First-principles data

Na5HCl2F2 in C2/m by GGA-PBEsol (remark: doubtful: the cell and its end members may not have kept one structure) → mixing energy relative to Na5HF4 and Na5HCl4 in the C2/m structure 47.34 meV per atom